At the r2SCAN+rVV10 level, Fm-3m Au(111) grown on Cmce BaSiN2(010) (remark: this method failed a lab check: work of separation) shows an interface separation energy of 0.91 J/m².
At the r²SCAN level, ZrNi2Si2 on ZnO(000-1) shows an interfacial energy σ of -1.55 J/m².
According to r²SCAN, Zr3In on 6H-SiC(000-1) has an interfacial energy σ of 0.41 J/m².
According to r2SCAN+rVV10, Fm-3m Ac(110) grown on I-42d MgSiAs2(101) has a d_min (film–substrate) of 3.06 Å and an interface dipole barrier of -0.98 eV.
At the r²SCAN level, Ru2Si on a GaP(001) substrate shows an interfacial energy σ of 0.68 J/m².
According to r2SCAN+rVV10, the Sr-terminated SrHfO3(101) (orthorhombic perovskite type)–Cr(110) interface has a separation between the metal and substrate slabs of 2.57 Å.
According to r2SCAN+rVV10, Fm-3m ZrN(100) on P4/mbm Hf3Si2(100) has an interface separation energy of 2.69 J/m², a d_min (film–substrate) of 2.23 Å and a contact potential difference of -1.31 eV.
According to r2SCAN+rVV10 with HSE06 band edges, I-42d CuAlTe2(110) deposited on F-43m InAs(110) has an Ev(CuAlTe2) - Ev(InAs) of -0.07 eV and an Ec(CuAlTe2) - Ec(InAs) of 1.75 eV.
According to r2SCAN+rVV10, P-3m1 Ta2C(01-11) grown on Pnma YScO3(001) (remark: this method failed a lab check: work of separation) has an interface separation energy of 2.11 J/m².
According to r2SCAN+rVV10, 1L-WS2/1L-SnSb2Te4 has an interlayer binding energy of 15.88 meV/Å², a separation between the two sheets of 3.507 Å and an interfacial dipole step ΔV of 0.065 eV.
At the r2SCAN+rVV10 level, the LaOBr(001) (matlockite type)–Ag(111) interface (remark: this method failed a lab check: a work of adhesion's change between two substrates) shows a work of interfacial separation per unit area of 0.37 J/m², a work of adhesion (limited to the metal's work of cohesion) of 0.37 J/m² and an angle of contact of 135 degrees.
According to r2SCAN+rVV10 with HSE06 band edges, I-42d ZnSiAs2(100) on F-43m ZnSe(100), fit 2 (remark: not checked against measurements) has an Ev(ZnSiAs2) - Ev(ZnSe) of 0.47 eV and an Ec(ZnSiAs2) - Ec(ZnSe) of -0.17 eV.
At the r2SCAN+rVV10 with HSE06 band edges level, I-42d CuAlS2(101) covered by Cmcm BaPd(010) (remark: this method failed a lab check: a barrier's change between two metals on one substrate) shows an n-SBH of 0.66 eV and a p-SBH of 2.48 eV.
At the r2SCAN+rVV10 level, Pmc21 AlGaN2(010) on Fm-3m HfN(100) (remark: this method missed its lab check) shows a clamped-ion relative permittivity of the film in the thickness direction of 4.75.
According to r²SCAN, WIr3 on a CdTe(001) substrate has an interfacial energy σ of 1.53 J/m².
According to r2SCAN+rVV10, P-1 HfZrO4(110) on Fm-3m Au(100) (remark: this method missed its lab check) has a film's out-of-plane static permittivity of 19.7.
According to a dielectric-dependent hybrid + SOC, the interface of SrTiO3 with KTaO3 (substrate: Sr0.5Pb0.5TiO3(001)) has an Ev(SrTiO3) - Ev(KTaO3) of 0.482 eV, a computed Eg(SrTiO3) of 3.439 eV and a computed Eg(KTaO3) of 3.836 eV.
At the r2SCAN+rVV10 level, the Re-terminated ReB2(0001) (rhenium diboride type)–Ca(111) interface shows a work of interfacial separation per unit area of 2.32 J/m², a work of adhesion (limited to the metal's work of cohesion) of 1.12 J/m², an angle of contact of 0 degrees and a separation between the metal and substrate slabs of 2.69 Å.
According to r2SCAN+rVV10, the TaN(001) (rock salt structure)–Pd(111) interface has a separation between the metal and substrate slabs of 2.14 Å.
At the r2SCAN with HSE06 band edges level, Co3Mn on amorphous HfO2 (remark: a learned potential made the glass; doubtful) shows a p-SBH of 3.597 eV.
At the r2SCAN+rVV10 level, Fm-3m BaF2(111) grown on Im-3m W(111) (remark: this method missed its lab check) shows a film's out-of-plane static permittivity of 7.41.
At the r2SCAN+rVV10 level, P63/mmc VP(10-10) grown on P6/mmm VB2(10-12) shows an interface separation energy of 4.72 J/m², a d_min (film–substrate) of 1.94 Å and a contact potential difference of 1.08 eV.
According to a dielectric-dependent hybrid + SOC, the interface of β-AlGaO3 with β-(AlxGa1−x)2O3 (x = 0.625) (substrate: β-AlGaO3(010)) (remark: this method failed a lab check: barrier for holes) has an Ev(β-AlGaO3) - Ev(β-Al1.25Ga0.75O3) of 0.064 eV.
At the r2SCAN+rVV10 level, two-layer Sr2CuO2Br2 (remark: this method failed a lab check: normal stiffness) shows a normal stiffness Kn of 37.1 GPa/nm.